Relaxed structures from a DFT study of H2O adsorbed on Rh(211) precovered with 1.7 (EtCp) per nm²

They can include metastable forms and reference structures, such as a clean host or a free molecule. Learned potentials proposed many of the starting structures, and made any amorphous part.

A slab (C21H29ORh120), relaxed in rev-vdW-DF2 with the first 60 atoms held:
171
Lattice="13.4753 0 0 -2.6951 13.2031 0 0 0 25" pbc="T T F"
Rh 6.738 0 6
Rh -0.27 1.32 6
Rh 6.199 2.641 6
Rh -0.808 3.961 6
Rh 5.66 5.281 6
Rh -1.347 6.601 6
Rh 5.121 7.922 6
Rh -1.887 9.242 6
Rh 4.582 10.562 6
Rh -2.426 11.883 6
Rh 2.156 0.44 6.778
Rh 8.624 1.76 6.778
Rh 1.617 3.081 6.778
Rh 8.085 4.401 6.778
Rh 1.078 5.721 6.778
Rh 7.546 7.042 6.778
Rh 0.539 8.362 6.778
Rh 7.007 9.682 6.778
Rh 0 11.002 6.778
Rh 6.468 12.323 6.778
Rh 11.05 0.88 7.556
Rh 4.043 2.2 7.556
Rh 10.511 3.521 7.556
Rh 3.504 4.841 7.556
Rh 9.972 6.161 7.556
Rh 2.965 7.482 7.556
Rh 9.433 8.802 7.556
Rh 2.426 10.122 7.556
Rh 8.894 11.443 7.556
Rh 1.887 12.763 7.556
Rh 0 0 8.334
Rh 6.468 1.32 8.334
Rh -0.539 2.641 8.334
Rh 5.929 3.961 8.334
Rh -1.078 5.281 8.334
Rh 5.39 6.601 8.334
Rh -1.617 7.922 8.334
Rh 4.851 9.242 8.334
Rh -2.156 10.562 8.334
Rh 4.312 11.883 8.334
Rh 8.894 0.44 9.112
Rh 1.887 1.76 9.112
Rh 8.355 3.081 9.112
Rh 1.347 4.401 9.112
Rh 7.816 5.721 9.112
Rh 0.808 7.042 9.112
Rh 7.277 8.362 9.112
Rh 0.27 9.682 9.112
Rh 6.738 11.002 9.112
Rh -0.269 12.323 9.112
Rh 4.312 0.88 9.89
Rh 10.78 2.2 9.89
Rh 3.773 3.521 9.89
Rh 10.241 4.841 9.89
Rh 3.234 6.161 9.89
Rh 9.702 7.482 9.89
Rh 2.695 8.802 9.89
Rh 9.163 10.122 9.89
Rh 2.156 11.443 9.89
Rh 8.624 12.763 9.89
Rh 12.649 3.949 10.647
Rh 13.193 1.315 10.653
Rh 6.18 2.637 10.659
Rh 5.639 5.282 10.662
Rh 12.108 6.61 10.653
Rh 5.105 7.92 10.66
Rh 11.579 9.243 10.661
Rh 4.571 10.556 10.661
Rh 11.035 11.879 10.67
Rh 4.024 13.199 10.659
Rh 2.133 0.437 11.426
Rh 8.604 1.756 11.387
Rh 1.594 3.061 11.417
Rh 8.063 4.407 11.391
Rh 1.044 5.717 11.403
Rh 7.519 7.046 11.419
Rh 0.523 8.382 11.423
Rh 6.992 9.666 11.417
Rh -0.013 10.995 11.426
Rh 6.446 12.306 11.396
Rh 11.05 0.866 12.178
Rh 4.042 2.197 12.186
Rh 10.505 3.535 12.185
Rh 3.507 4.833 12.191
Rh 9.968 6.18 12.207
Rh 2.961 7.495 12.197
Rh 9.433 8.802 12.191
Rh 2.427 10.126 12.185
Rh 8.903 11.42 12.204
Rh 1.886 12.771 12.211
Rh 13.469 0.003 13.035
Rh 6.471 1.328 13.037
Rh 12.922 2.636 13.043
Rh 5.934 3.955 13.032
Rh 12.38 5.283 12.981
Rh 5.39 6.605 13.034
Rh 11.853 7.93 13.026
Rh 4.847 9.251 13.038
Rh 11.315 10.552 13.028
Rh 4.309 11.892 13.026
Rh 8.867 0.445 13.692
Rh 8.345 3.076 13.693
Rh 1.307 4.418 13.678
Rh 7.81 5.678 13.68
Rh 0.78 7.005 13.675
Rh 6.71 11.032 13.682
Rh -0.296 12.317 13.671
Rh 1.814 1.768 13.84
Rh 7.216 8.357 13.82
Rh 0.219 9.662 13.891
Rh 10.71 2.175 14.405
Rh 3.702 3.528 14.448
Rh 3.186 6.153 14.4
Rh 2.167 11.429 14.436
Rh 8.564 12.79 14.415
Rh 4.239 0.879 14.466
Rh 10.219 4.802 14.459
Rh 9.629 7.457 14.47
Rh 2.648 8.756 14.485
Rh 9.09 10.119 14.483
H -1.022 5.456 15.56
C 1.98 1.891 16
C 7.325 8.395 15.97
C 0.175 8.948 15.977
C 0.169 10.38 16.017
H -0.708 8.319 16.097
H 4.938 10.791 16.075
H -0.726 10.989 16.143
H 12.065 4.115 16.221
O 11.784 5.053 16.177
C 8.373 7.388 16.248
H 6.281 8.201 16.243
C 3.03 0.885 16.267
H 0.943 1.702 16.304
C 2.618 3.201 16.279
H 4.425 5.838 16.322
C 1.542 8.499 16.315
C 7.951 9.705 16.274
H 10.282 12.222 16.254
C 1.524 10.854 16.353
C 4.267 1.56 16.544
H 8.143 6.355 16.515
C 4.016 3.009 16.571
H 2.039 4.08 16.569
C 9.596 8.065 16.571
C 9.335 9.513 16.617
C 2.36 9.66 16.554
H 7.362 10.574 16.567
H 0.087 13.076 16.581
H 5.948 3.881 16.801
H 1.739 7.517 16.753
H 5.141 1.116 17.027
H 1.673 11.739 16.981
H 10.448 7.606 17.079
C 4.558 10.837 17.11
H 4.053 11.809 17.224
C 4.956 3.95 17.282
C 4.513 5.407 17.347
H 4.138 8.711 17.263
H 11.241 10.145 17.327
C 9.995 11.918 17.28
C 3.61 9.672 17.391
H 8.948 12.224 17.443
C 10.183 10.416 17.474
H 5.41 10.82 17.805
H 3.541 5.521 17.852
H 5.25 6.02 17.888
H 10.618 12.488 17.987
H 5.093 3.569 18.313
H 3.295 9.71 18.454
H 9.96 10.159 18.529

A slab (C21H29ORh120), relaxed in rev-vdW-DF2 with the first 60 atoms held:
171
Lattice="13.4753 0 0 -2.6951 13.2031 0 0 0 25" pbc="T T F"
Rh 6.738 0 6
Rh -0.27 1.32 6
Rh 6.199 2.641 6
Rh -0.808 3.961 6
Rh 5.66 5.281 6
Rh -1.347 6.601 6
Rh 5.121 7.922 6
Rh -1.887 9.242 6
Rh 4.582 10.562 6
Rh -2.426 11.883 6
Rh 2.156 0.44 6.778
Rh 8.624 1.76 6.778
Rh 1.617 3.081 6.778
Rh 8.085 4.401 6.778
Rh 1.078 5.721 6.778
Rh 7.546 7.042 6.778
Rh 0.539 8.362 6.778
Rh 7.007 9.682 6.778
Rh 0 11.002 6.778
Rh 6.468 12.323 6.778
Rh 11.05 0.88 7.556
Rh 4.043 2.2 7.556
Rh 10.511 3.521 7.556
Rh 3.504 4.841 7.556
Rh 9.972 6.161 7.556
Rh 2.965 7.482 7.556
Rh 9.433 8.802 7.556
Rh 2.426 10.122 7.556
Rh 8.894 11.443 7.556
Rh 1.887 12.763 7.556
Rh 0 0 8.334
Rh 6.468 1.32 8.334
Rh -0.539 2.641 8.334
Rh 5.929 3.961 8.334
Rh -1.078 5.281 8.334
Rh 5.39 6.601 8.334
Rh -1.617 7.922 8.334
Rh 4.851 9.242 8.334
Rh -2.156 10.562 8.334
Rh 4.312 11.883 8.334
Rh 8.894 0.44 9.112
Rh 1.887 1.76 9.112
Rh 8.355 3.081 9.112
Rh 1.347 4.401 9.112
Rh 7.816 5.721 9.112
Rh 0.808 7.042 9.112
Rh 7.277 8.362 9.112
Rh 0.27 9.682 9.112
Rh 6.738 11.002 9.112
Rh -0.269 12.323 9.112
Rh 4.312 0.88 9.89
Rh 10.78 2.2 9.89
Rh 3.773 3.521 9.89
Rh 10.241 4.841 9.89
Rh 3.234 6.161 9.89
Rh 9.702 7.482 9.89
Rh 2.695 8.802 9.89
Rh 9.163 10.122 9.89
Rh 2.156 11.443 9.89
Rh 8.624 12.763 9.89
Rh 13.192 1.317 10.654
Rh 6.18 2.636 10.659
Rh 12.65 3.955 10.654
Rh 5.639 5.282 10.662
Rh 12.11 6.605 10.661
Rh 5.105 7.921 10.659
Rh 11.578 9.241 10.661
Rh 4.572 10.556 10.661
Rh 11.034 11.878 10.67
Rh 4.023 13.199 10.661
Rh 2.133 0.436 11.424
Rh 8.603 1.754 11.385
Rh 1.593 3.062 11.414
Rh 8.06 4.408 11.392
Rh 1.048 5.718 11.4
Rh 7.518 7.048 11.418
Rh 0.523 8.383 11.417
Rh 6.992 9.666 11.417
Rh -0.013 10.993 11.425
Rh 6.446 12.307 11.398
Rh 11.05 0.865 12.18
Rh 4.042 2.196 12.186
Rh 10.504 3.53 12.176
Rh 3.506 4.834 12.191
Rh 9.967 6.184 12.198
Rh 2.963 7.494 12.197
Rh 9.434 8.802 12.192
Rh 2.428 10.126 12.186
Rh 8.901 11.421 12.206
Rh 1.885 12.771 12.214
Rh 13.469 0.001 13.034
Rh 6.468 1.326 13.041
Rh 12.92 2.638 13.036
Rh 5.929 3.953 13.031
Rh 12.375 5.284 13.026
Rh 5.389 6.606 13.033
Rh 11.853 7.929 13.023
Rh 4.848 9.252 13.038
Rh 11.315 10.553 13.028
Rh 4.309 11.892 13.026
Rh 8.873 0.45 13.694
Rh 8.335 3.068 13.691
Rh 1.306 4.417 13.673
Rh 7.797 5.683 13.679
Rh 0.782 7.013 13.664
Rh 6.712 11.033 13.685
Rh -0.297 12.316 13.67
Rh 1.813 1.764 13.828
Rh 7.222 8.355 13.821
Rh 0.22 9.663 13.887
Rh 10.717 2.195 14.414
Rh 3.693 3.526 14.447
Rh 10.188 4.792 14.411
Rh 3.189 6.155 14.401
Rh 2.163 11.427 14.44
Rh 8.567 12.793 14.418
Rh 4.234 0.88 14.47
Rh 9.635 7.441 14.477
Rh 2.648 8.757 14.483
Rh 9.094 10.115 14.483
H -0.261 5.536 15.674
C 1.949 1.879 15.986
C 7.332 8.391 15.972
C 0.17 8.92 15.972
C 0.158 10.352 16.013
H -0.705 8.279 16.088
H 4.929 10.771 16.077
H -0.739 10.96 16.14
H 6.287 8.198 16.244
H 10.309 12.212 16.24
C 3.008 0.887 16.264
H 0.909 1.683 16.275
C 2.563 3.199 16.266
H 4.36 5.86 16.317
C 8.38 7.385 16.256
C 1.537 8.476 16.312
C 7.956 9.702 16.274
C 1.512 10.833 16.351
H 1.954 4.063 16.541
H 8.147 6.355 16.529
C 4.232 1.579 16.55
C 3.959 3.026 16.575
H 12.469 4.559 16.573
O -0.352 5.283 16.623
C 9.601 8.065 16.578
C 9.339 9.512 16.619
C 2.35 9.64 16.555
H 7.365 10.571 16.567
H 0.077 13.075 16.579
H 1.726 7.492 16.747
H 5.877 3.919 16.852
H 5.109 1.148 17.04
H 1.655 11.716 16.982
H 10.458 7.611 17.081
C 4.547 10.82 17.111
H 4.042 11.792 17.222
C 4.87 3.98 17.303
C 4.406 5.432 17.347
H 4.127 8.694 17.27
H 11.242 10.136 17.341
C 10.01 11.919 17.266
C 3.599 9.655 17.393
H 8.964 12.233 17.417
C 10.186 10.417 17.475
H 3.41 5.533 17.806
H 5.397 10.805 17.809
H 5.111 6.055 17.917
H 10.63 12.491 17.974
H 4.982 3.608 18.341
H 3.282 9.695 18.455
H 9.951 10.171 18.53

A slab (C21H29ORh120), relaxed in rev-vdW-DF2 with the first 60 atoms held:
171
Lattice="13.4753 0 0 -2.6951 13.2031 0 0 0 25" pbc="T T F"
Rh 6.738 0 6
Rh -0.27 1.32 6
Rh 6.199 2.641 6
Rh -0.808 3.961 6
Rh 5.66 5.281 6
Rh -1.347 6.601 6
Rh 5.121 7.922 6
Rh -1.887 9.242 6
Rh 4.582 10.562 6
Rh -2.426 11.883 6
Rh 2.156 0.44 6.778
Rh 8.624 1.76 6.778
Rh 1.617 3.081 6.778
Rh 8.085 4.401 6.778
Rh 1.078 5.721 6.778
Rh 7.546 7.042 6.778
Rh 0.539 8.362 6.778
Rh 7.007 9.682 6.778
Rh 0 11.002 6.778
Rh 6.468 12.323 6.778
Rh 11.05 0.88 7.556
Rh 4.043 2.2 7.556
Rh 10.511 3.521 7.556
Rh 3.504 4.841 7.556
Rh 9.972 6.161 7.556
Rh 2.965 7.482 7.556
Rh 9.433 8.802 7.556
Rh 2.426 10.122 7.556
Rh 8.894 11.443 7.556
Rh 1.887 12.763 7.556
Rh 0 0 8.334
Rh 6.468 1.32 8.334
Rh -0.539 2.641 8.334
Rh 5.929 3.961 8.334
Rh -1.078 5.281 8.334
Rh 5.39 6.601 8.334
Rh -1.617 7.922 8.334
Rh 4.851 9.242 8.334
Rh -2.156 10.562 8.334
Rh 4.312 11.883 8.334
Rh 8.894 0.44 9.112
Rh 1.887 1.76 9.112
Rh 8.355 3.081 9.112
Rh 1.347 4.401 9.112
Rh 7.816 5.721 9.112
Rh 0.808 7.042 9.112
Rh 7.277 8.362 9.112
Rh 0.27 9.682 9.112
Rh 6.738 11.002 9.112
Rh -0.269 12.323 9.112
Rh 4.312 0.88 9.89
Rh 10.78 2.2 9.89
Rh 3.773 3.521 9.89
Rh 10.241 4.841 9.89
Rh 3.234 6.161 9.89
Rh 9.702 7.482 9.89
Rh 2.695 8.802 9.89
Rh 9.163 10.122 9.89
Rh 2.156 11.443 9.89
Rh 8.624 12.763 9.89
Rh 13.193 1.317 10.654
Rh 6.181 2.638 10.652
Rh 12.65 3.955 10.653
Rh 5.638 5.282 10.661
Rh 12.11 6.604 10.662
Rh 5.104 7.921 10.661
Rh 11.579 9.241 10.66
Rh 4.574 10.556 10.657
Rh 11.035 11.879 10.667
Rh 4.024 13.199 10.658
Rh 2.133 0.435 11.425
Rh 8.605 1.75 11.396
Rh 1.594 3.061 11.414
Rh 8.06 4.411 11.385
Rh 1.048 5.717 11.399
Rh 7.517 7.049 11.416
Rh 0.524 8.381 11.419
Rh 6.992 9.668 11.416
Rh -0.013 10.994 11.424
Rh 6.442 12.314 11.412
Rh 11.037 0.861 12.191
Rh 4.043 2.193 12.188
Rh 10.504 3.53 12.173
Rh 3.505 4.831 12.191
Rh 9.966 6.187 12.2
Rh 2.962 7.493 12.196
Rh 9.434 8.803 12.19
Rh 2.428 10.126 12.189
Rh 8.899 11.425 12.2
Rh 1.883 12.769 12.215
Rh 13.472 0.003 13.031
Rh 6.458 1.335 13.011
Rh 12.924 2.638 13.031
Rh 5.931 3.955 13.03
Rh 12.376 5.282 13.029
Rh 5.387 6.604 13.033
Rh 11.85 7.929 13.02
Rh 4.845 9.249 13.038
Rh 11.313 10.555 13.026
Rh 4.301 11.882 13.013
Rh 8.869 0.447 13.748
Rh 8.34 3.083 13.684
Rh 1.306 4.415 13.672
Rh 7.798 5.684 13.678
Rh 0.779 7.005 13.665
Rh 6.714 11.027 13.679
Rh -0.295 12.317 13.672
Rh 1.818 1.764 13.831
Rh 7.22 8.349 13.816
Rh 0.217 9.665 13.877
Rh 10.735 2.208 14.411
Rh 10.191 4.8 14.411
Rh 3.186 6.152 14.399
Rh 2.169 11.424 14.45
Rh 8.595 12.791 14.419
Rh 4.248 0.874 14.478
Rh 3.7 3.526 14.45
Rh 9.635 7.445 14.484
Rh 2.636 8.751 14.489
Rh 9.089 10.115 14.475
H 7.017 0.126 15.541
O 7.891 0.433 15.895
H 7.799 1.412 15.914
C 0.12 8.941 15.947
C 1.965 1.88 15.99
H -0.784 8.337 16.047
C 7.317 8.383 15.964
C 0.164 10.372 16.008
H -0.712 11.01 16.129
H 6.278 8.162 16.236
H 4.893 10.688 16.201
C 3.014 0.876 16.267
H 0.924 1.694 16.282
C 2.597 3.192 16.27
H 4.401 5.832 16.333
C 8.395 7.411 16.265
C 1.467 8.443 16.289
C 7.9 9.714 16.25
H 9.945 12.36 16.285
C 1.53 10.798 16.364
H 7.283 10.573 16.514
C 4.245 1.554 16.561
C 3.992 3.004 16.577
H 2.01 4.068 16.553
H 8.191 6.38 16.559
C 9.593 8.134 16.579
C 2.32 9.569 16.564
C 9.287 9.574 16.606
H 0.074 13.066 16.581
H 1.629 7.443 16.7
H 5.92 3.882 16.827
H 1.695 11.668 17.012
H 5.095 1.114 17.088
H 10.459 7.715 17.096
H 11.161 10.364 17.248
C 4.528 10.655 17.242
C 4.923 3.946 17.299
H 4.052 8.537 17.263
C 9.743 12.004 17.321
C 4.479 5.403 17.359
C 3.547 9.503 17.433
C 10.091 10.524 17.455
H 4.06 11.627 17.458
H 8.685 12.201 17.552
H 3.502 5.516 17.853
H 5.21 6.016 17.908
H 5.39 10.55 17.918
H 10.354 12.619 18
H 5.051 3.565 18.332
H 3.206 9.488 18.488
H 9.948 10.217 18.511
